Within DD-PBE0 on HSE06 geometries, C at the B position complexed with C at the B position in zincblende boron nitride (charge +1, spin 1/2, about Cs symmetry, nucleus: C with 4 N at 1.42 to 1.52 Å, part of the defect, 2.85 Å from the atom with the most spin) is found to have an isotropic HFCC for ¹³C of -7.96 MHz, an axial component b of the carbon-13 hyperfine tensor (A∥ = a + 2b) of -0.91 MHz and a net unpaired spin inside the atomic Voronoi polyhedron of 0.005 electrons.

Within PBEsol on r²SCAN+rVV10 geometries, a free-standing (111) film of 5 cation layers cut from non-polar orthorhombic (Pbcn) ZrO2 (indexed on a 5.0 × 5.6 × 5.2 Å cell, with 1 HF taken up on each face per 48 Å² cell) (remark: not checked against measurements; the Pbcn crystal isn't quite a minimum; the bare film is only metastable; it may have no barrier to the lower form; only metastable) is found to have a mean HF uptake energy per molecule, relative to the adsorbate-free film (negative if downhill) of -2.312 eV.

Within optB88-vdW on rev-vdW-DF2 geometries, an ordered monolayer of the thiol C11H25NS (R-SH → RS* + ½ H2, R = 11-aminoundecyl) on Co(0001) (clean surface) (4.76 × 10¹⁴ molecules/cm², 1 per cell) (remark: not checked against measurements; noisy by about 0.05 eV) is found to have a φ (uncoated substrate) of 5.24 eV.

Within RPBE, W [Pm-3n] (A15 structure, in tension along [100], other stresses relaxed) (remark: not checked against measurements; in r2SCAN an instability sets in before the peak) is found to have a critical engineering strain ε_c at peak tensile stress of 30 %.

An O atom (bonded to 2 In, 1 Ga and 1 Zn; 2.86 Å from the defect) at an O vacancy (charge +2; the missing O was bonded to 2 In, 1 Ga and 1 Zn; nearest metals In at 2.4 Å, In at 2.5 Å, Ga at 2.6 Å, Zn at 2.9 Å and Zn at 3.0 Å) in amorphous In-Ga-Zn-O (In:Ga:Zn = 3:2:1) was studied in DFT-r2SCAN (remark: not checked against measurements; a learned potential made the glass; without the cell's charged background, about 0.2 eV higher per unit of positive charge; with the core hole its sign may differ), where its initial-state oxygen 1s core-electron binding energy minus its mean value in the film without defects equals 0.22 eV and its initial-state O 1s core-level shift (CLS) from the same atom's binding energy in the pristine structure equals 0.20 eV.

Within HSE06 on r²SCAN+rVV10 geometries, P21/c Hf0.5Zr0.5O2 with 6.25% of the cations replaced by Li, charge-balanced by O vacancies at 4.69% site concentration (fully relaxed, single Hf15Zr15Li2O61 SQS) (remark: not checked against measurements; the polar phase is strongly distorted) is found to have a ΔE vs. Pca2_1 of -56.2 meV per formula unit.

Within DFT-r2SCAN, a H interstitial complexed with O at the S position in molybdenite (molybdenum disulphide) [#194] (2H polytype, at the measured lattice, charge 0, Cs symmetry, atom: the defect's O, with 1 H and 3 Mo as neighbours) is found to have an Einstein frequency along the stiffest axis (all other atoms fixed) of 953 cm-1, a ν̃_E (intermediate-stiffness axis, all other atoms fixed) of 458 cm-1 and a lowest vibrational wavenumber from the single-atom partial Hessian (all other atoms frozen) of 382 cm-1.

Within HSE06-D3(BJ)//r²SCAN+rVV10, the reaction O-H* + GaMe3 → O-GaMe2* + CH4 (first ligand exchange) on a-InGaZnO4 surface with an areal OH density of 6.9 × 10¹⁴ cm⁻² (periodic cell with a 1.16 nm² cross section) (remark: r2SCAN+rVV10 missed its lab check on barriers; one patch of a glass that a learned potential made) is found to have an E_act (adsorbed reactants → TS) of 0.73 eV, a transition-state energy relative to the separated reactants of -0.58 eV and a reverse barrier from the adsorbed products of 1.72 eV.

Within DFT-r2SCAN, a Si dangling bond (backed by two O and one Si) with P in place of the Si near the interface of SiO2 on Si(111) (1.4 Å into the a-SiO2 from interface 1) (remark: one site in one model; one charge is only metastable; the same calculation in HSE06 missed its lab check) is found to have a 0/-1 trap level above the silicon valence band edge of 2.05 eV.

Within DD-PBE0 on HSE06 geometries, La at the Hf position complexed with C at the O position in monoclinic hafnia [#14] (charge -2, spin 1/2, on the O site with 4 Hf at a mean 2.20 Å, about C1 symmetry, nucleus: C with 3 Hf at 2.15 to 2.20 Å and 1 La at 2.37 Å, part of the defect and with the most spin) is found to have an isotropic HFCC for ¹³C of 34.2 MHz, an axial component b of the carbon-13 hyperfine tensor (A∥ = a + 2b) of 59.4 MHz and a net unpaired spin inside the atomic Voronoi polyhedron of 0.707 electrons.

Within DD-RSH-CAM, Ag at the Mg position in ordered Mg0.5Zn0.5O [#26] (ordered alloy) (remark: this charge state isn't settled) is found to have a minimum Ag–O interatomic distance in charge state +3 of 2.09 angstrom and an off-centre displacement of the Ag atom at charge +3 of 0.02 angstrom.

wurtzite AlN with Ga on 8.33% of the cation sites and Gd on 8.33% of the cation sites (stress-free, one quasi-random Al40Ga4Gd4N48 cell, uniform polarization reversal through the layered hexagonal structure) was studied in DFT-PBEsol (remark: the same calculation in r2SCAN+rVV10 missed its lab check; real films switch at far lower fields), where its intrinsic coercive field from the maximum slope of the switching path, forward equals 27.7 MV/cm and its intrinsic coercive field from the maximum slope of the switching path, backward equals 27.5 MV/cm.